First-principles data

La6Co13In (I4/mcm); r2SCAN; ρ 7.46 g cm⁻³; E_compound − E_competing phases 18 meV per atom; cohesive energy E_c 4.46 eV atom⁻¹; DOS at E_F 0.68 per eV per atom
Cu2MgSiTe4 (P-42m); HSEsol; volume per atom 27 Å^3/atom
orthorhombic lithium cobalt germanide (LiCoGe) (Pnma, No. 62); r2SCAN; heat of formation -0.2 eV atom⁻¹
cubic intermetallic LaIr (Pm-3m, No. 221); PBE; volume per atom 23 Å^3/atom